Simulation summary

The (010) surface of Ti4CoAl3 in Cm (7.5 Å film) was studied in DFT (LDA), where its DOS within ~0.2 eV of EF equals 1.116 states/eV per atom.